Simulation summary

Q: What does DFT (r2SCAN) give for Hf2ZrTaW4Si4 (Amm2, no. 38)?
A: The incompressibility is 217 GPa.

Q: What does PET-OMat-S (machine-learned potential) give for W2Rh2CoAl5 (P-1, no. 2) (P-1 order)?
A: The incompressibility is 170 GPa.

Q: What does MACE-MPA-0 (machine-learned potential) give for CoNi3Cu4 (R3m)?
A: The incompressibility is 165 GPa.

Task: estimate the DFT (PBEsol) result for ordered Al0.5Ga0.5N (P-3m1, no. 164).
Answer: incompressibility 248 GPa

Q: What does DFT (r2SCAN) give for Hf4C3Se (Cmmm, no. 65)?
A: The incompressibility is 210 GPa.

Q: What does MACE-MPA-0 (machine-learned potential) give for Ti3Pt3Si2Ge (P-6, no. 174)?
A: The incompressibility is 163 GPa.

Task: estimate the PET-MAD-S 1.6 (machine-learned potential) result for TaAsSe (Immm).
Answer: incompressibility 101 GPa

Task: estimate the DFT (PBEsol) result for Mg2SbN3 (C2/c, no. 15).
Answer: incompressibility 130 GPa

Task: estimate the SevenNet-l3i5 (machine-learned potential) result for Cu2HgSiO4 (Pmn21).
Answer: incompressibility 97 GPa

Q: What does DFT (PBEsol) give for Ti2Fe2Rh2GaAl (P-4m2, no. 115)?
A: The incompressibility is 217 GPa.

Task: estimate the PET-MAD-S 1.6 (machine-learned potential) result for Fr2KScCl6 (Fm-3m).
Answer: incompressibility 20 GPa

Q: What does rev-vdW-DF2 give for Sn2PtSe6 (P-3m1, no. 164) (on the lattice of Sn2PtS6)?
A: The incompressibility is 78 GPa.

Task: estimate the DFT-LDA result for SnPd2Cu (P4/mmm, no. 123).
Answer: incompressibility 183 GPa

Task: estimate the PET-OMat-S (machine-learned potential) result for MnCo2In (Fm-3m, no. 225) (on the lattice of MnCo2Al).
Answer: incompressibility 352 GPa

Q: What does CHGNet 0.3.0 (machine-learned potential) give for Mg2MoO5 (C2)?
A: The incompressibility is 78 GPa.

Task: estimate the DFT (PBEsol) result for beryllium peroxide (BeO2) (Pa-3, no. 205).
Answer: incompressibility 214 GPa